Simulation summary

* LiGaS₂ in P-3m1: PBE+D3(BJ) hole effective mass (harmonic mean over directions) 0.524 mₑ
* Sc₂InAlGaN₅ in C2/m: DFT (LDA) hole effective mass (harmonic mean over directions) 0.676 mₑ
* Cd₂HF₃ in Pn-3m: DFT (r2SCAN) hole effective mass (harmonic mean over directions) 0.842 mₑ, highest zone-center phonon frequency of the computed cell 739.5 cm^-1
* BiSbSeTe2 in R3m, sheet, 1 layer: RPBE+D3 (remark: doubtful: differences from other cells or methods may come from unequal k-meshes, smearings or other settings) hole effective mass (harmonic mean over directions) 0.294 mₑ
* ordered In₀.₅Ga₀.₅Se in P-3m1: PBE+D3(BJ) hole effective mass (harmonic mean over directions) 0.143 mₑ, arithmetic mean of the Voigt and Reuss shear moduli 16.11 GPa, VRH Young's modulus 40.61 GPa, elastic modulus C11 74.12 GPa, elastic modulus C12 21.77 GPa
* ordered AlP₀.₅As₀.₅ in P1: RPBE hole effective mass (harmonic mean over directions) 0.299 mₑ
* ordered Ga₀.₈Al₀.₂P in R3m: DFT (PBEsol) hole effective mass (harmonic mean over directions) 0.231 mₑ, arithmetic mean of the Voigt and Reuss shear moduli 51.69 GPa, VRH Young's modulus 129.1 GPa, elastic modulus C11 163.7 GPa, elastic modulus C12 51.55 GPa
* GeBi₂Se₂Te₂ in R3m: rev-vdW-DF2 (remark: doubtful: the gap is so narrow that the bands may be inverted) hole effective mass (harmonic mean over directions) 0.116 mₑ